We ran DFT (r2SCAN) on the (001) surface of Mn2ZnN (space group Cmcm) (slab: large) and found that its hydrogen adsorption energy calculated with the r²SCAN functional is -0.50 eV, its nitrogen adsorption energy calculated with the r²SCAN functional is -0.26 eV and its r2SCAN adsorption energy of H relative to that of N is -0.24 eV. We ran r2SCANh on rhombohedral WMn3O6 (space group R-3) and found that its calculated energy band gap is 2.52 eV.